We ran r²SCAN on Cs₄SnCl₆ [R-3c, no. 167] and found that its density is 3.42 g/cm³, its energy above competing phases is -2 meV/atom and its cohesive energy is 3.24 eV/atom. When RhGeSe [P21/c] is calculated with r²SCAN, the density is 7.88 g/cm³, the energy above competing phases is 81 meV/atom, the cohesive energy is 4.45 eV/atom and the states at Fermi level is 0.10 per eV per atom. We ran r²SCAN+U on Ag₃Fe₂O₅ [P-1, no. 2] and found that its density is 6.67 g/cm³ and its energy above competing phases is 27 meV/atom. When Sr₂Mn₄GeP₃ [P3m1, no. 156] is calculated with r²SCAN, the density is 4.32 g/cm³, the cohesive energy is 3.86 eV/atom and the states at Fermi level is 0.18 per eV per atom.